{"compound": "Re2S2SeTe", "system": "sheet", "method": "TASK", "DOS near E_F (about ±0.2 eV) [states/eV per atom]": 0.308}
{"compound": "antiperovskite Yb3AlC", "system": "keeping the Yb3InC lattice", "method": "PBEsol", "remark": "doubtful: two programs disagree under PBEsol", "DOS near E_F (about ±0.2 eV) [states/eV per atom]": 1.583}
{"compound": "trinickel silicide", "space_group": "Fm-3m, #225", "method": "r2SCAN", "DOS near E_F (about ±0.2 eV) [states/eV per atom]": 0.643, "⟨v_F⟩ [10⁵ m/s]": 4.689}
{"compound": "Mo4InAlC2", "space_group": "P-6m2", "method": "optB88-vdW", "DOS near E_F (about ±0.2 eV) [states/eV per atom]": 0.597}